Simulation summary

Crystal; Space group; Functional; Remark; Result
Hf1 Mg1 Pt2 Sb2; I-42d; r²SCAN + SOC; The undoped crystal's own electrons and holes change the coefficient by 10 μV/K or more up to 10¹⁹ per cm³ at 300 K, up to 10¹⁹ at 600 K and up to 10²⁰ at 900 K, and the second set's often at heavier doping and lower temperature too. Those values hang on the gap, and on giving electrons and holes the same relaxation time. HSE06 gives these bands a gap of 0.07 eV; "undoped conductivity over relaxation time (a, 300 K) 0.22 ×10¹⁸ per Ω m s; undoped conductivity over relaxation time (a, 600 K) 0.92 ×10¹⁸ per Ω m s; undoped conductivity over relaxation time (a, 900 K) 2.1 ×10¹⁸ per Ω m s; undoped conductivity over relaxation time (c, 300 K) 0.55 ×10¹⁸ per Ω m s; undoped conductivity over relaxation time (c, 600 K) 1.6 ×10¹⁸ per Ω m s; undoped conductivity over relaxation time (c, 900 K) 2.9 ×10¹⁸ per Ω m s"
Ir2 Se4 Zn1; Fd-3m; HSE06 + SOC; -; undoped conductivity over relaxation time (900 K) 0.0014 ×10¹⁸ per Ω m s
Ag2Sc2HfS6; P-31m; HSE06 + SOC; -; undoped conductivity over relaxation time (900 K) 0.00017 ×10¹⁸ per Ω m s
Y6PdBr10; P-1; r²SCAN + SOC; The undoped crystal's own electrons and holes change the coefficient by 10 μV/K or more up to 10¹⁹ per cm³ at 600 K and up to 10²⁰ at 900 K, and the second set's often at heavier doping and lower temperature too. Those values, of which some even have their sign reversed, hang on the gap, and on giving electrons and holes the same relaxation time. r2SCAN usually makes a gap too narrow. HSE06 gives these bands a gap of 0.72 eV; "undoped conductivity over relaxation time (300 K) 0.00037 ×10¹⁸ per Ω m s; undoped conductivity over relaxation time (600 K) 0.093 ×10¹⁸ per Ω m s; undoped conductivity over relaxation time (900 K) 0.71 ×10¹⁸ per Ω m s"
Al1 In2 Sb3; I-4m2; HSE06 + SOC; -; "undoped conductivity over relaxation time (600 K) 0.0021 ×10¹⁸ per Ω m s; undoped conductivity over relaxation time (900 K) 0.041 ×10¹⁸ per Ω m s"
BaAuTeF; P4/nmm; HSE06 + SOC; -; undoped conductivity over relaxation time (900 K) 0.0017 ×10¹⁸ per Ω m s
La2Ti2O5S2; I4/mmm; HSE06 + SOC; -; undoped conductivity over relaxation time (900 K) 3.5e-05 ×10¹⁸ per Ω m s
Ba1 O3 Sn2; C2/c; HSE06 + SOC; -; "undoped conductivity over relaxation time (best conducting, 900 K) 0.00036 ×10¹⁸ per Ω m s; undoped conductivity over relaxation time (second, 900 K) 0.00032 ×10¹⁸ per Ω m s; undoped conductivity over relaxation time (third, 900 K) 0.00025 ×10¹⁸ per Ω m s"